DFT results

Crystal & Method & Remark & Nearest-neighbor Rh distance at the lowest-energy site [Å] & Adatom z coordinate at its ground-state site, with the clean surface's topmost atom at z = 0 [Å] & Bader charge at the lowest-energy site [e] & Magnitude of the adatom's Hirshfeld magnetic moment (spin only) at the lowest-energy site [μ_B] \\
\hline
a single Zn adatom on Rh(100) & r²SCAN+rVV10 & the program warned about an electronic state & 2.52 & 1.64 & 0.33 & 0.00 \\